DFT results

cubic diamond (C), O(C)-Sn(C), charge -1, spin 1/2, about C1 symmetry, nucleus: O with 1 C at 1.30 Å and 1 Sn at 1.84 Å, part of the defect, 1.87 Å from the atom with the most spin
functional: r²SCAN on HSE06 geometries
¹⁷O NQCC: -9.37 MHz
site spin magnetisation (Voronoi-cell integration): 0.082 electrons

h-BN [P6₃/mmc, No. 194], Si(B)-V(N), at the measured lattice, charge -2, atom: N with 2 B at 1.42 Å and 1 Si at 1.96 Å, 2.0 Å from the defect
functional: PBEsol ΔSCF on r²SCAN geometries
remark: such values missed their lab check
N 1s core-level binding energy shift from the defect-free crystal: -3.00 eV

amorphous indium gallium zinc oxide with an atomic ratio of In:Ga:Zn = 3:2:1, Zn atom (bonded to 4 O and 1 H; to 5 O without the defect; 2.11 Å from the defect) at an O vacancy holding one H (charge -1; as H on metal; the missing O was bonded to 2 In, 1 Ga and 1 Zn; nearest metals Ga at 1.9 Å, Zn at 2.1 Å, In at 2.2 Å, In at 2.4 Å and In at 3.6 Å)
functional: r2SCAN
remark: such values missed their lab check; a learned potential made the glass; it may ionize in a larger cell; metals trap two of the electrons, and in HSE06 such forms are almost never as stable as charge +1
⁶⁷Zn C_Q: 18.8 MHz
EFG asymmetry parameter η: 0.75

bare GaN(101̄0) surface, ordered monolayer of the thiol C6H6S (R-SH → RS* + H*, R = phenyl, H* on a surface anion)
functional: BEEF-vdW on rev-vdW-DF2 geometries
remark: this kind of calculation missed its lab check
packing density with the lowest energy per molecule among 2.43, 3.04 and 4.06: 2.43 molecules/nm²

GeSe₂ in non-crystalline form, reaction Ge-Se + H2S → Ge-SH + H-Se of one molecule with one Ge-Se bond, typical-bond average, N = 3
functional: PBE0-D3(BJ) on r²SCAN+rVV10 geometries
remark: barely checked against measurements; a learned potential made the glass; probably about 0.2 eV too low, to judge by coupled cluster on molecules
transition-state energy above the molecule's lowest state beside the bond: 0.79 eV

elementary step MoF₆* + Zn* ⟶ MoF₅* + ZnF* on Zn-precovered Mo(110) at 14.3 Zn per nm², supercell area of 1.12 nm²
functional: harmonic transition-state theory on r²SCAN+rVV10//rev-vdW-DF2
remark: the same calculation in rev-vdW-DF2 missed its lab check on clean surfaces' barriers; the barrier may be too low, as DFT didn't follow the whole path; DFT didn't follow the whole path; may be too fast, as any rise to the separated fragments isn't counted
log10 of the forward rate constant in s⁻¹ at 200 °C, per site at unit coverages: 11.2
log10 of the forward rate constant in s⁻¹ at 300 °C, per site at unit coverages: 11.3
log10 of the forward rate constant in s⁻¹ at 400 °C, per site at unit coverages: 11.3

reaction Ti(N(CH3)2)3(Cp)* → Ti(N(CH3)2)2(Cp)* + N(CH3)2* on Si-terminated C54-TiSi2(111) precovered with 7.7 CH3 per nm², supercell area of 1.82 nm²
functional: r²SCAN+rVV10//rev-vdW-DF2
remark: the same calculation in rev-vdW-DF2 missed its lab check on clean surfaces' barriers; the barrier may be too high, as the path starts above the reactants' lowest state; the surface itself rearranges; the layer rearranges into a higher form than its reference, and a lower one may exist
TS energy vs. gas-phase reactant: 1.36 eV

reactant complex of the gas-phase abstraction Ru(CH2CHCHCH2)(PhEt) + Br → Ru(cyclo[C(CH2CH2)CHCHCHCHCH])(CH2CHCHCH2) + HBr, doublet; PhEt: ethylbenzene
functional: ωB97M-V//ωB97X-D3(BJ)
remark: not checked against measurements
enthalpy relative to the separated reactants at 298 K: -117.5 kJ mol⁻¹

pristine Ru(0001), band of the symmetric Ru-Al stretch of Al bonded to two C and three Ru (mixed with the motion of the slab's own bonds; one mode per cell) at the reacting site after the step AlMe3 → AlMe2* + Me*, 1.0 nm² surface cell
functional: r²SCAN+rVV10
remark: the product may have lower forms
d_avg of the bonds involved in the stretching mode: 2.520 angstrom
Cartesian force constant of the bonded pair projected onto the bond axis: 4.4 eV/Å²
weight of the assigned motion in the band: 43 %

B-Nb₂O₅ [C2/c, No. 15], substitutional vanadium impurity at the Nb site
functional: HSE06
remark: a further charge may be stable; this method missed its lab check
lowest stable defect charge state: -2 e

InAl3As4 [P-43m], C on In's site, an ordered alloy
functional: r2SCAN
dNN(C–As) at q = +1: 2.11 angstrom
C displacement from the ideal lattice site, charge state +1: 0.03 angstrom
dNN(C–As) at q = 0: 2.17 angstrom
C displacement from the ideal lattice site, charge state 0: 0.02 angstrom
dNN(C–As) at q = -1: 2.24 angstrom
C displacement from the ideal lattice site, charge state -1: 0.01 angstrom

HfO2 [Pca21], C on O's site next to Si on Hf's site, charge +1, at a 4-fold site of O, C1 symmetry, local vibrational mode: the highest of 4, an asymmetric O-C-Si stretch
functional: RPBE at r²SCAN's lattice
remark: its lab check passed, but had no case like this
harmonic frequency ω: 982 cm⁻¹